Calculated properties

CaPtZn2 [R3m] by DFT-PBEsol → DOS within ~0.2 eV of E_F 0.455 states/eV per atom, ⟨v_F⟩ 6.539 10⁵ m/s, shear modulus (VRH average) 31.31 GPa, polycrystalline Young's modulus (Hill) 81.59 GPa, C11 168.5 GPa, C12 88.99 GPa
stibnite antimony trisulfide, two-dimensional crystal, 2L by HSE06@PBE → electron affinity 3.90 eV
CaAu4Cd2 [I4/mmm], (100) surface, 3.5-Å-thick slab by r2SCAN+SOC → WF 4.89 eV
Fe7Rh [R-3m], neutral rhodium monovacancy (V_Rh), 32-atom supercell by r2SCAN+rVV10 → DOS within ~0.4 eV of E_F 0.667 states/eV per atom, spin polarization near the Fermi level -57.46 %, net spin magnetisation per cell 79.87 μB, maximum site-projected spin moment 2.988 μB